| crystal | symmetry | system | experiment | theory | remark | result |
|---|---|---|---|---|---|---|
| Ag4In4TeSe7 | P1 | - | - | DFT-LDA | doubtful: it includes the strain energy of another functional's geometry | formation energy -0.22 eV/atom |
| Y3Co7Ni2 | C2/m | neutral Co vacancy (6-fold site), 36-atom cell, from the pure elements | - | r²SCAN | - | energy of formation 1.38 eV |
| UPS(100) slab | P4/nmm, no. 129 | film 5.6 angstroms in thickness | - | GGA-PBEsol | - | average nearest-neighbor distance 2.593 Å; slab thickness between the outermost nuclei 3.776 Å; minimum atomic pair distance r_min 2.513 Å |
| La2VIr4Si3 | P-4m2, no. 115 | - | - | OFR2 | - | electronic DOS in a window of about ±0.4 eV centered on the Fermi energy 0.649 states/eV per atom; near-EF spin polarization -5.36 %; maximum local spin moment 0.633 μB |
| RuZn3 | - | (100) slab, about 7 Å thick, with cadmium in place of the outermost zinc | - | HSE | - | net magnetic moment μ 0.20 μB per atom |
| Hf2CN | P4/nmm, no. 129 | - | - | r2SCAN+SOC | - | electronic DOS in a window of about ±0.2 eV centered on the Fermi energy 0.178 states/eV per atom |
| Nb | Fd-3m, no. 227 | - | Nb (phase not stated): band gap = 0 eV (a metal, no gap) | vdW-DF2 | - | calculated energy gap 0.00 eV |
| Fr2PtI6 | - | (111) slab, ≈13-Å-thick layer with the outermost Fr substituted by Rb, indices in the ordered crystal's lattice basis | - | HSE12 | - | electron affinity 4.53 eV |